First-principles data

Calculations on the (Ca(Al) + Ga(Al)) complex in wurtzite AlN (P63mc) (charge 0, spin 1/2, about C1 symmetry, nucleus: Ga with 4 N at 1.91 to 1.95 Å, part of the defect, 1.95 Å from the atom with the most spin) with DFT-HSE06 yield a nuclear quadrupole coupling constant (NQCC) of gallium-69 of 20.5 MHz, an EFG asymmetry parameter η of 0.42, a N↑ − N↓ in the atom's Voronoi cell of -0.008 electrons, a local s-channel spin population (PAW-sphere projection) of -0.005 electrons, a p-projected spin magnetization within the atom's PAW sphere of -0.011 electrons and an atomic d spin population ρ_d (PAW sphere) of 0.008 electrons.
With LDA on r2SCAN+rVV10 geometries, we obtain for a shorted capacitor of polar (Pca21) Hf0.5Zr0.5O2 (001) between Re(0001) electrodes (8 cation planes thick, ordered alloy, hcp Re strained to fit the film, abrupt single-domain model, polarization counted from cubic fluorite) (remark: the same calculation in HSE06 missed its lab check; the electrode is strained by up to 5.5%) an n-type SBH (polarization away from the interface) of 1.27 eV, an electron SBH at the interface on the head side of the polarization vector of 2.10 eV, a p-type SBH (polarization away from the interface) of 2.75 eV and a p-type Schottky barrier with polarisation pointing towards the interface of 1.91 eV.